FeNiPt2 in P4/mmm, No. 123
functional: r2SCAN with spin-orbit coupling, self-consistent
magnetic anisotropy energy density K calculated self-consistently with r²SCAN: -2.63 MJ/m³
magnetocrystalline anisotropy energy (MAE) per magnetic atom from self-consistent r²SCAN calculations: -0.444 meV